When the second reaction intermediate of V-O bond breaking in the wet etching of V<sub>2</sub>O<sub>5</sub> by aqueous HF<sub>2</sub>⁻ (cluster model VO(OH)<sub>2</sub>-OVO(OH)<sub>2</sub>) (3 further explicit waters, etchant at 1 mol/L, a path on which the metal first binds the new group; at this point: with the bond whole and a new group other than water on the metal) is calculated with ωB97M-V/SMD//B3LYP-D4, the Wiberg index of the scissile V–O bond to the leaving group is 1.11.